r2SCAN+D3(BJ) run on monoclinic C14H18Au2Cl4N2 [C2/m, No. 12], (001) biaxial strain, ε_∥ = +1.5%, ε_⊥ = 0 finished: strain energy = 0.483 meV atom⁻¹, average in-plane stress (tensile positive) = 0.446 GPa
GGA-PBEsol run on tetragonal Ba2NiPtRu2Ge4 [P-4m2, No. 115], under biaxial strain of +2.25% in the (001) plane (remark: doubtful) finished: strain energy = 7.106 meV atom⁻¹